rev-vdW-DF2//r²SCAN+rVV10 run on (101) surface of α-cristobalite SiO₂ with 4.9 fluorine atoms per square nanometer, etch step (*O)3SiF + FNO(g) → (*O)2SiF2 + *ONO (FNO breaking the Si-O back bond), simulation cell of 1.63 nm² (remark: r2SCAN+rVV10 missed its lab check on barriers; a lower path may exist) finished: E(TS) − E(adsorbed reactants) = 0.67 eV, transition-state energy minus the sum of the isolated reactant energies = 0.45 eV, Ea,rev = 0.04 eV, effective activation energy Ea,eff (greatest rise from any state to any later state) = 0.67 eV
HSE06-D3(BJ)//r²SCAN+rVV10 run on silicon (100) surface, 2×1 dimer reconstruction, with one hydrogen atom on each dimer atom, reaction Ge2H6 → GeH2(GeH3)* + H* (opening one of the surface's Si-Si bonds), A = 1.18 nm² per cell (remark: r2SCAN+rVV10 missed its lab check on barriers) finished: ETS − EIS, with the adsorbed state as initial state (IS) = 2.23 eV, transition-state level, with the zero of energy at the separated reactants = 1.69 eV